DFT results

Compound & Symmetry & Case & Functional & Result & observed \\
\hline
Al$_2$MgS$_2$SeTe & #160 & - & r²SCAN+rVV10 & atomic volume 24.2 Å3/atom & - \\
BrMg$_2$P$_7$ & #162 & - & HSE06 hybrid DFT & computed band gap 3.13 eV & - \\
Ca$_2$HfO$_6$Zr & #14 & - & r2SCAN meta-GGA & density ρ 5.79 g/cc; E$_{hull}$ (compound itself excluded from the hull) 0 meV/atom; energy of cohesion 6.95 eV per atom & - \\
HgMg$_{24}$O$_{32}$Zn$_7$ & #221 & - & r2SCAN meta-GGA & density ρ 4.73 g/cc; E$_{hull}$ (compound itself excluded from the hull) 49 meV/atom; energy of cohesion 4.78 eV per atom & - \\
IrMgO$_4$(10-1) slab & #14 & - & r2SCAN meta-GGA & work function Φ 6.26 eV & - \\
BiLi$_7$Se$_2$ & #139 & - & HSE06 hybrid DFT & computed band gap 1.04 eV & - \\
C14 Laves phase MgZn$_2$ & - & - & r2SCAN meta-GGA & density ρ 5.38 g/cc; E$_{hull}$ (compound itself excluded from the hull) -21 meV/atom; energy of cohesion 1.71 eV per atom; density of states at the Fermi energy 0.21 per eV per atom & MgZn2 (η', distorted Ni2In (B8_2) type, P21/m): density = 4.34 g/cm³ (density from lattice constants, precipitate in Al-Zn-Mg alloy, electron diffraction) \\
RhSiTe & #61 & - & r²SCAN+rVV10 & magnetization M 0.00 μB per atom & - \\
BGa$_4$Ni$_{12}$ & #229 & - & r2SCAN meta-GGA & density ρ 8.94 g/cc; E$_{hull}$ (compound itself excluded from the hull) 10 meV/atom; energy of cohesion 4.59 eV per atom; density of states at the Fermi energy 0.56 per eV per atom & - \\
Ag$_2$Ca$_5$N$_4$(100) slab & #130 & - & RPBE & DFT-RPBE adsorption energy E$_{ads}$ of N 0.77 eV & - \\
AgBr$_2$ClGaH$_2$Si$_3$ & #12 & - & HSE06 with spin-orbit coupling where it matters, at 300 K & HSE06 density-of-states hole mass m$_{dh}$ 1.21 m_e & - \\
O$_6$Sr$_5$ & #12 & - & HSEsol & computed band gap 4.64 eV & - \\
IrO$_6$Ti$_2$ & #51 & - & r2SCAN meta-GGA & atomic volume 10.5 Å3/atom & - \\
P$_{15}$S$_2$ & #7 & - & r²SCAN+rVV10 & density ρ 2.44 g/cc; E$_{hull}$ (compound itself excluded from the hull) 33 meV/atom; energy of cohesion 3.50 eV per atom & - \\
AlB2-type B$_2$Y(11-20) slab & #191 & - & r²SCAN+rVV10 & work function Φ 3.06 eV & - \\
Al$_3$ScTe$_6$(3-1-21) slab & #163 & - & r²SCAN+rVV10 & ionization energy 5.74 eV & - \\
CoGeMnNi & #216 & - & r2SCAN meta-GGA & density ρ 8.43 g/cc; E$_{hull}$ (compound itself excluded from the hull) 13 meV/atom; energy of cohesion 4.41 eV per atom; density of states at the Fermi energy 0.25 per eV per atom & - \\
Ca$_3$MgTe$_4$ & #65 & - & r2SCAN meta-GGA & G-modulus 27 GPa; elastic modulus (E) 66 GPa & - \\
CuKO & #142 & - & HSE06 hybrid DFT & ΔH$_f$ -0.96 eV per atom & - \\
Ag3Ge5P6 & I-43m & neutral Ag vacancy & r2SCAN meta-GGA & total magnetic moment change ΔM upon vacancy formation 0.00 Bohr magnetons & - \\
NiP$_6$Ru & #12 & - & r2SCAN meta-GGA & G-modulus 104 GPa; elastic modulus (E) 253 GPa & - \\
C$_3$Mo$_2$W & #189 & - & r2SCAN meta-GGA & G-modulus 268 GPa; elastic modulus (E) 649 GPa & - \\
Hf$_2$Ir$_2$La & #139 & - & r2SCAN meta-GGA & bulk modulus 138 GPa & - \\
FeGeMn & #189 & - & a learned potential, on a structure that the potential relaxed and DFT didn't & mean atomic volume of the structure optimised with a machine-learned potential and not with DFT 13.10 Å3/atom; ΔE$_f$ with both energy and relaxation from an ML potential instead of DFT -0.161 eV per atom; MLIP energy above competing phases (MLIP-relaxed structure, no DFT relaxation) -16 meV/atom & - \\